Simulation summary

formula	symmetry	theory	remark	energy of mixing from NaCd3 and NaGa3 in the Fm-3m structure [meV/atom]
NaCd₂Ga	F4̄3m, no. 216	MACE-MPA-0 (machine-learned potential)	doubtful: the cell and its end members may not have kept one structure	15.25